First-principles data

LDA predicts that Bi₂TaNbO₈ [Pm, #6] (remark: doubtful: it includes the strain energy of another functional's geometry) has an energy of mixing from BiTaO4 and BiNbO4 in the Pmn21 structure of -0.190 meV/atom.